monoclinic Hf1 S4 Ti1 [C2/c] / SCAN+rVV10 / E_form: -1.69 eV atom⁻¹
cubic Al3 Co4 Si1 [Im3̄m] / LDA (VWN) (remark: doubtful: it includes the strain energy of another functional's geometry) / mixing enthalpy with respect to Pm3̄m CoSi and Pm3̄m CoAl: -30.64 meV per atom